Calculated properties

1. NaSrVO4 in P2_1/c, monoclinic: DFT (r2SCAN) mean Bader charge (Na) 0.89 e, mean Bader charge (Sr) 1.65 e, mean Bader charge (V) 2.21 e, mean Bader charge (O) -1.19 e